First-principles data

crystal & symmetry & method & cell volume per atom [Å^3/atom] \\
\hline
Ni2MoCrTi4 & P4/mmm & OFR2 & 13.9 \\